* trigonal CsFeGaF$_{6}$ (P312): hybrid DFT (HSE06) cell volume per atom 18 Å³/atom
* monoclinic TiNi$_{2}$Te$_{3}$ (P2$_{1}$/m), Ti-site Nb, 1 of 4 replaced: SevenNet-l3i5 (machine-learned potential) (remark: doubtful: it includes the strain energy of another functional's geometry) substitution energy E$_{sub}$ 0.7 eV